Simulation summary

[DD-PBE0 on HSE06 geometries] wurtzite gallium mononitride, arsenic–lithium defect pair (As_N–Li_Ga), charge -1, spin 1/2, about C3v symmetry, nucleus: Ga with 3 N at 1.93 to 1.95 Å and 1 As at 2.30 Å, 2.3 Å from the atom with the most spin, mean of 3 alike (remark: the isotropic part lacks core polarization): ⁶⁹Ga isotropic hyperfine coupling = -3.65 MHz, b(⁶⁹Ga) (axial hf term, A∥ = a + 2b) = 7.18 MHz
[HSE06] cubic gallium monophosphide, silicon–hydrogen defect pair (Si_Ga–H_i), charge +1, spin 1/2, about C3v symmetry, nucleus: Ga with 4 P at 2.34 to 2.37 Å, 6.49 Å from the atom with the most spin, mean of 3 alike (remark: this charge is never the stable one; the isotropic part lacks core polarization): ⁶⁹Ga isotropic hyperfine coupling = 48.7 MHz, b(⁶⁹Ga) (axial hf term, A∥ = a + 2b) = 3.11 MHz